Computed values

* RhCuK2Cl6 [Fm-3m]: r2SCAN+rVV10 density 3.43 g/cm³, energy above competing phases 10 meV/atom, cohesive energy 3.40 eV/atom
* Mn2LaLiO6 [R32]: r²SCAN formation energy -2.47 eV/atom
* Fe2NaF6 [P321]: r2SCAN+U (remark: the magnetic order is undecided) net magnetic moment 0.11 μB/atom
* Ca8Ge [Fm-3m]: GGA-PBE net magnetic moment 0.00 μB/atom